Simulation summary

* barium hypophosphite (Ba(H<sub>2</sub>PO<sub>2</sub>)<sub>2</sub>) (space group No. 68), conduction electrons: r2SCAN+SOC Seebeck coefficient at 600 K and a carrier concentration of 1e+18 cm⁻³ -555 uV/K, Seebeck coefficient at 600 K and a carrier concentration of 1e+19 cm⁻³ -358 uV/K, Seebeck coefficient at 600 K and a carrier concentration of 1e+20 cm⁻³ -174 uV/K, Seebeck coefficient at 600 K and a carrier concentration of 1e+21 cm⁻³ -65 uV/K
* V<sub>4</sub>GaC<sub>3</sub> (space group No. 194): DFT (r2SCAN) resistivity temperature coefficient α at 300 K 0.46 % per K, ρ(77 K) 2.2 μΩ·cm, 300 K resistivity of a 8 nm line along the most conductive of the three axes 41 μΩ·cm, electronic mean free path λ at T = 300 K weighted by contribution to the current 6.9 nm, Drude scattering time τ at 300 K 22 fs, electronic contribution to the thermal conductivity at 300 K (Wiedemann–Franz law) 22 W/mK